Calculated properties

Al4InS7 (100) (Pmn21), InS-terminated, with AlS2 beneath, from the bulk band edges / r²SCAN / electron affinity 5.24 eV
Sr2RhO4 (I41/acd), (101) surface, ending in O over SrO and Rh / r²SCAN / surface energy 1.15 J/m²